Computed values

With DFT (r2SCAN), we obtain for ZrTi3Cu2 [P4mm] (remark: metallic, and in good metals electrons carry most of the heat) a Pugh's ratio B/G of 2.29, a longitudinal sound velocity v_L of 5.72 km s⁻¹, a transverse sound velocity of 3.01 km s⁻¹, an average sound velocity of 3.36 km s⁻¹, a Debye temperature of 396 K and a lower limit of lattice thermal conductivity of 1.0 W m⁻¹ K⁻¹.
With r²SCAN+rVV10, we obtain for K2LiAgCl4 [Imma] a volume of 24 Å³/atom.
With r²SCAN+rVV10, we obtain for Rb3Ce3GeS8 [R-3m] a Ge–S nearest-neighbor distance of 2.74 angstrom, a Ce–S nearest-neighbor distance of 2.75 angstrom and a Rb–S nearest-neighbor distance of 3.30 angstrom.
With DFT (r2SCAN), we obtain for TlPd2Se3 [P-3m1] a barycentre of the filled part of the Se 4p band referenced to the valence band edge E_v of -3.12 eV.
With r²SCAN+rVV10 shifted to the HSE06 gap, we obtain for C8H12N6NiO6 [P21/c] a refractive index n for 589 nm light polarised almost normal to the a–b plane of 1.52, a refractive index along the b axis at 589 nm of 1.66 and a real part of the refractive index at 589 nm with the electric field 8° off the a axis of 1.69.
Calculations on Mg6PdBi3 [P21/m] with r²SCAN+rVV10 yield a density of states at the Fermi energy of 0.19 per eV per atom.
With r²SCAN shifted to the HSE06 gap+SOC, we obtain for defect chalcopyrite CdAl2Te4 [I-4] a calculated absorption onset relative to the band gap of 0.10 eV, a direct absorption edge (α = 10 μm⁻¹) of 3.16 eV, a direct absorption coefficient at 589 nm of 0.00 per μm and a limiting efficiency of a 0.5-micrometre-thick solar cell based on the direct absorption spectrum of 13.3 %.
Calculations on WRuIr6 [P4/mmm] with DFT (r2SCAN) yield an ε′(633 nm) of -7.1 and an imaginary part of the dielectric constant at a wavelength of 633 nm of 39.
Calculations on BaRhAl4 [Pmma] with DFT (r2SCAN) yield a resistivity × MFP, worst axis of 29.2 ×10⁻¹⁶ Ω m².
Calculations on Ta12Sn3Bi [Pmmm] with DFT (r2SCAN) yield a volume-normalized absorption cross section of a small nanosphere in water (400–700 nm) of 11 μm²/μm³ and a volume-normalized absorption cross section of a small nanosphere in water (700–1350 nm) of 4.2 μm²/μm³.
Calculations on ZrNiSi [Pnma] with DFT (r2SCAN) yield a color coordinate L* of 75, a redness (a*) of 3, a CIELAB b* of 0.00 and a chroma C* of 3.
Calculations on EuAl2Se2S2 [Cccm] with r²SCAN+rVV10 shifted to the HSE06 gap yield a direct absorption edge (α = 1 μm⁻¹) of 3.26 eV, a calculated absorption onset relative to the band gap of 0.17 eV, a direct absorption edge (α = 10 μm⁻¹) of 6.56 eV, a direct absorption coefficient at 589 nm of 0.00 per μm and a limiting efficiency of a 0.5-micrometre-thick solar cell based on the direct absorption spectrum of 2.3 %.
With r²SCAN+U, we obtain for NpAm6O12 [R-3] a volume of 15 Å³/atom.
With r²SCAN+U, we obtain for Ba3Ti2MoO9 [C2/m] a VB1–VB2 splitting in the spin channel of the VBM of 0.01 eV.
With r²SCAN+U+rVV10, we obtain for FeBr2Cl [Imm2] an E_f of -0.7 eV atom⁻¹.
Calculations on NiRh2Ir [I4/mmm] with DFT (r2SCAN) yield a Ni–Ir nearest-neighbor distance of 2.64 angstrom and a Rh–Rh nearest-neighbor distance of 2.64 angstrom.
With DFT (r2SCAN), we obtain for VNiRuPt [Pmmm] a platinum 5d occupation number per atom of 8.9 and a band center ε_5d − E_F of occupied Pt states of -4.33 eV.
Calculations on CeThO4 [P4/mmm] with DFT (r2SCAN) yield a hole effective mass m_h* in the (001) plane of 1.3 m₀ and a hole effective mass along the c axis of 1.1 m₀.
Calculations on La3Cu2Si3 [Cmcm] with DFT (r2SCAN) yield a Si–Si nearest-neighbor distance of 2.38 angstrom, a Cu–Si nearest-neighbor distance of 2.43 angstrom and a La–Si nearest-neighbor distance of 3.04 angstrom.
Calculations on Sr2NiIr3Ga4 [P-4m2] with DFT (r2SCAN) yield a gallium 4p occupation number per atom of 2.2 and a band center ε_4p − E_F of occupied Ga states of -3.23 eV.
With r²SCAN+SOC, we obtain for AgInSnTe4 [I-4] an energy separation between the VBM and the split-off band of 0.70 eV, a VB spin splitting of 0.00 meV, a valence-band spin-splitting strength α_v of 0.34 eV Å, a spin splitting of the conduction band of 0.00 meV and a spin-splitting strength α in the conduction band of 0.34 eV Å.
Calculations on AgGa11Sn [C2/m] with DFT (r2SCAN) yield a color coordinate L* of 95, a redness (a*) of 0.00, a CIELAB b* of 0.00 and a chroma C* of 0.00.
Calculations on TbFe6Ga6 [Immm] with DFT (r2SCAN) (remark: metallic, and in good metals electrons carry most of the heat) yield a Pugh's ratio B/G of 1.74, a longitudinal sound velocity v_L of 5.19 km s⁻¹, a transverse sound velocity of 2.96 km s⁻¹, an average sound velocity of 3.29 km s⁻¹, a Debye temperature of 404 K and a lower limit of lattice thermal conductivity of 1.1 W m⁻¹ K⁻¹.
Calculations on Nb2RuGa3 [P63/mmc] with DFT (r2SCAN) yield an Im ε_inter at ħω = 0.5 eV of 66, an Im ε_inter at ħω = 0.75 eV of 51, an Im ε_inter at ħω = 1 eV of 34, an Im ε_inter at ħω = 1.25 eV of 28, an Im ε_inter at ħω = 1.5 eV of 27 and an Im ε_inter at ħω = 2 eV of 21.